DFT results

Compound	Symmetry	System	Method	Remark	Result
CoNiB2	Amm2	-	r2SCAN meta-GGA	-	DOS within ~0.2 eV of EF 0.481 states/eV per atom; mean magnitude of the group velocity on the Fermi surface 3.537 10⁵ m/s
trigonal CoPtNi	No. 156	-	DFT (PBEsol)	-	DOS within ~0.2 eV of EF 1.172 states/eV per atom; mean magnitude of the group velocity on the Fermi surface 3.262 10⁵ m/s; spin polarisation in the vicinity of the Fermi level -70.47 %; maximum local spin moment 1.819 Bohr magnetons
KGa6	Pm-3m	-	r2SCAN meta-GGA	doubtful	DOS within ~0.2 eV of EF 0.348 states/eV per atom
cubic Pd2MnGa	No. 225	at 10 GPa	DFT (PBEsol)	-	DOS within ~0.2 eV of EF 0.470 states/eV per atom; mean magnitude of the group velocity on the Fermi surface 6.428 10⁵ m/s; spin polarisation in the vicinity of the Fermi level -21.14 %; maximum local spin moment 3.651 Bohr magnetons
YAg2Ga2	I4/mmm	at 7.5 GPa	DFT (PBEsol)	-	DOS within ~0.2 eV of EF 0.519 states/eV per atom
Nb4Ru5Al	P4/mmm	on the lattice of Mo4Ru5Al	TM	-	DOS within ~0.2 eV of EF 1.060 states/eV per atom
monoclinic Rh2Cu4Al	No. 12	-	r2SCAN meta-GGA	-	DOS within ~0.2 eV of EF 0.379 states/eV per atom
tetragonal Pb2Cr3As2O2	No. 119	-3% biaxial strain in the (001) plane	DFT (PBEsol)	-	DOS within ~0.2 eV of EF 0.570 states/eV per atom; spin polarisation in the vicinity of the Fermi level 31.61 %; maximum local spin moment 2.626 Bohr magnetons; strain energy Es 2.699 meV/atom; mean in-plane stress σ∥ (positive = tensile) -0.275 GPa
hexagonal LiYbSi	No. 187	-	SCAN	-	DOS within ~0.2 eV of EF 0.508 states/eV per atom
cubic LaC2	No. 225	-	rSCAN	-	DOS within ~0.2 eV of EF 0.859 states/eV per atom; mean magnitude of the group velocity on the Fermi surface 5.287 10⁵ m/s
orthorhombic Cu2Co2In3Sn	No. 25	on the lattice of Cu2Au2In3Sn	DFT-LDA	-	DOS within ~0.2 eV of EF 0.885 states/eV per atom; spin polarisation in the vicinity of the Fermi level -48.26 %; maximum local spin moment 1.319 Bohr magnetons
trigonal BaZrPd2Sb2	No. 164	-3% biaxial strain in the (0001) plane	MS-PBEl	-	DOS within ~0.2 eV of EF 0.476 states/eV per atom; strain energy Es 25.90 meV/atom; mean in-plane stress σ∥ (positive = tensile) -5.545 GPa